1. La₃Zn₈GaIn₃ [P1], distant pair: r²SCAN (remark: doubtful: the reference from which the result counts may be unsound) energy of the pair relative to the two isolated defects -0.004 eV
2. Sr₂Cu₇AgAs₄ [C2/m], near configuration: HSE (remark: doubtful: it includes the strain energy of another functional's geometry) energy of the pair relative to the two isolated defects 0.052 eV